Simulation summary

A Vac(O) center in PdTiO₄ (space group No. 109) (site 8b, x/a = 0, y/b = 0.3, z/c = 0.5) was studied in DD-RSH-CAM (remark: further charges may be stable), where its (0/+1) donor level above the valence band equals 1.76 eV and its (0/+1) donor level below the conduction band equals 0.82 eV.
In on Ga's site next to a vacancy of Ga in beta-Ga2O3 (space group C2/m) was studied in HSE06 hybrid DFT (remark: In_Ga–v_Ga(-3) may not be converged; In_Ga–v_Ga can rearrange into a lower defect; v_Ga can rearrange into a lower defect), where its binding energy Eb (In(Ga)⁰ + Vac(Ga)⁻³ -> (In(Ga)-Vac(Ga))⁻³, positive if bound) equals 0.00 eV.